Simulation summary

1. Ru5Ge (space group No. 10), -1% uniaxial deformation along [010]: HSE06 volume per atom 13.5 Å³ per atom
2. SrLuPt2Ga2 (space group No. 164): r2SCAN+SOC density of states within about 0.2 eV of the Fermi energy 0.448 states/eV per atom
3. Ag4Cl3Br (space group No. 221): PET-MAD-S 1.6 (machine-learned potential) formation energy -0.61 eV atom⁻¹
4. W2NbIr (space group No. 131): SevenNet-l3i5 (machine-learned potential) volume per atom 16.3 Å³ per atom
5. Ca2Pd4SiGeP2 (space group No. 38): HSE06 volume per atom 17.3 Å³ per atom
6. NaFeS3 (space group R-3), +2% biaxial strain in the (0001) plane, other dimensions held: r2SCAN (remark: without LO-TO splitting) maximum zone-center phonon frequency (no LO-TO splitting) 399 cm-1
7. CsNaIn2Si2 (space group P4mm): optB86b-vdW formation energy 0.04 eV atom⁻¹
8. CsNa2As (space group Fm-3m): SCAN volume per atom 28.5 Å³ per atom
9. Pd2Ni2GeSi (space group No. 99): PBEsol K_0 196 GPa
10. Cd2PbS2Te (space group No. 119): r2SCAN+rVV10 formation energy -0.55 eV atom⁻¹
11. MgLaNS (space group No. 123): TASK conduction-band effective mass 0.40 m0
12. Sr4Sb2O (space group No. 107), +2.4% biaxial strain in (001), no Poisson relaxation: LDA calculated E_gap 0.98 eV
13. WMoIrCu (space group No. 47): HSE06 frequency of the lowest Γ-point optical mode (negative values denote imaginary frequencies) 116.7 cm-1
14. Na2HgO2 (space group I4/mmm): GW (G₀W₀@PBE) calculated lowest direct band-gap energy E_dir 3.538 eV
15. ScCuOS (space group No. 166): MACE-MPA-0 (machine-learned potential) c44 63.33 GPa, Voigt-Reuss-Hill Poisson ratio ν_VRH 0.290, polycrystalline longitudinal elastic wave velocity v_l 6.310 km/s, transverse sound velocity v_t of the polycrystalline aggregate 3.431 km/s, Debye temperature Θ_D from the average sound velocity 474.8 K
16. Ga4PAsSb2 (space group No. 25): r2SCAN hole effective mass (harmonic mean over directions) 0.100 m0